Crystal; Symmetry; Case; Theory; Remark; Result
rhombohedral NaLi2InF6; R3, No. 146; -; r2SCAN; -; "lattice constant a 5.272 angstrom; lattice constant c 14.25 angstrom; ρ 3.859 g/cm³; mean nearest-neighbour (NN) spacing 1.969 angstrom"
trigonal Cr2S3Se; P3m1, No. 156; ε_biax = +1% in the (0001) plane; optB88-vdW; doubtful: the gap is so narrow that the bands may be crossed or inverted; computed E_g^dir 0.520 eV
orthorhombic Ru3CuAl4; Cmmm, No. 65; -; r2SCAN-L; -; density of states within about 0.2 eV of the Fermi energy 0.283 states/eV per atom
tetragonal Tl2VSiO5; P4/nmm, No. 129; -; PBE+U; -; largest local spin magnetic moment μ_spin 1.040 μB